Calculated properties

Within PET-MAD-S 1.6+D3(BJ) (machine-learned potential), ordered InP0.4Sb0.6 (space group R3m, #160) is found to have a shear modulus (Hill average) of 23.03 GPa, a Young's modulus (Hill average) of 60.12 GPa, an elastic constant C11 of 84.92 GPa, an elastic constant C12 of 35.38 GPa, an elastic constant C13 of 31.32 GPa and an elastic constant C33 of 97.91 GPa.
CoPdGeSi (space group P21) was studied in PET-OMat-S (machine-learned potential), where its shear modulus (Hill average) equals 45.31 GPa and its Young's modulus (Hill average) equals 121.6 GPa.
Within EAM (force field), dhcp Al (space group P63/mmc, #194) is found to have a shear modulus (Hill average) of 25.15 GPa, a Young's modulus (Hill average) of 67.58 GPa and an energy relative to the fcc structure of 16.14 meV/atom. Experiment gives Al (Fm-3m) a shear modulus of 27 GPa (291 K) and a Young's modulus of 70 GPa (thin rod).
Within PET-OMat-S (machine-learned potential), Cu3ZnSSe3 (space group Pm, #6) is found to have a shear modulus (Hill average) of 13.50 GPa and a Young's modulus (Hill average) of 37.96 GPa.
MoSiC2 (space group P3m1, #156) was studied in PET-OMat-S (machine-learned potential), where its shear modulus (Hill average) equals 61.00 GPa, its Young's modulus (Hill average) equals 166.5 GPa, its elastic constant C11 equals 294.0 GPa, its elastic constant C12 equals 151.8 GPa, its elastic constant C13 equals 142.9 GPa and its elastic constant C33 equals 399.7 GPa.
Within SevenNet-l3i5 (machine-learned potential), NiB (space group Pm-3m) is found to have a shear modulus (Hill average) of 21.38 GPa, a Young's modulus (Hill average) of 62.91 GPa, an elastic constant C11 of 370.0 GPa, an elastic constant C12 of 361.5 GPa, an elastic constant C44 of 52.57 GPa and a Poisson's ratio (Hill average) of 0.471.
Ag3IBr2 (space group P-3m1, #164) was studied in GFN1-xTB (tight binding), where its shear modulus (Hill average) equals 11.46 GPa, its Young's modulus (Hill average) equals 32.17 GPa, its elastic constant C11 equals 72.01 GPa, its elastic constant C12 equals 47.84 GPa and its elastic constant C13 equals 49.78 GPa.
Zn2HgSeTe2 (space group I-4m2, #119) (with the lattice vectors of Cd2HgSeTe2) was studied in MACE-MPA-0 (machine-learned potential), where its shear modulus (Hill average) equals 15.56 GPa, its Young's modulus (Hill average) equals 38.33 GPa, its elastic constant C11 equals 48.84 GPa, its elastic constant C12 equals 7.78 GPa, its elastic constant C13 equals 15.55 GPa and its elastic constant C33 equals 39.00 GPa.